1. Zn substituting for Al at the 180° domain wall on (10-10) in wurtzite AlN, the zigzag inversion boundary IDB*, charge -1, one defect per 93 Å² of wall: r²SCAN+rVV10 distance from Zn to its nearest bonded neighbor at the lowest-energy domain-wall site 1.98 Å, Bader partial charge of the zinc atom at its most favorable site at the domain wall 1.09 e, smallest Zn bond length, lower-energy domain 2.01 Å, Zn Bader charge in the more stable domain 1.09 e